Calculated properties

1. CH2NH adsorbed on the Ru (10-11) facet: optB88-vdW//rev-vdW-DF2 (remark: the same calculation in rev-vdW-DF2 missed its lab check on binding energies) free energy of adsorption with harmonic vibrational contributions at 200 °C and 10 Pa -1.00 eV, free energy of adsorption with harmonic vibrational contributions at 300 °C and 10 Pa -0.73 eV, free energy of adsorption with harmonic vibrational contributions at 400 °C and 10 Pa -0.45 eV
2. MoOI3 on Si-terminated hexagonal MoSi2(10-11): rev-vdW-DF2 (remark: this method missed its lab check on binding energies; the surface itself rearranges) free energy of adsorption with harmonic vibrational contributions at 200 °C and 10 Pa -2.14 eV, free energy of adsorption with harmonic vibrational contributions at 300 °C and 10 Pa -1.83 eV, free energy of adsorption with harmonic vibrational contributions at 400 °C and 10 Pa -1.52 eV
3. CH3CCH on the Al-terminated (100) surface of RuAl: r2SCAN+rVV10//rev-vdW-DF2 (remark: the same calculation in rev-vdW-DF2 missed its lab check on binding energies; the program warned about an electronic state) free energy of adsorption with harmonic vibrational contributions at 200 °C and 10 Pa -0.27 eV, free energy of adsorption with harmonic vibrational contributions at 300 °C and 10 Pa -0.02 eV, free energy of adsorption with harmonic vibrational contributions at 400 °C and 10 Pa 0.23 eV
4. cyclopentadiene on the Rh(111) surface: r2SCAN+rVV10//rev-vdW-DF2 (remark: the same calculation in rev-vdW-DF2 missed its lab check on binding energies; the slab's lower magnetic state isn't used) free energy of adsorption with harmonic vibrational contributions at 200 °C and 10 Pa -1.31 eV, free energy of adsorption with harmonic vibrational contributions at 300 °C and 10 Pa -1.03 eV, free energy of adsorption with harmonic vibrational contributions at 400 °C and 10 Pa -0.75 eV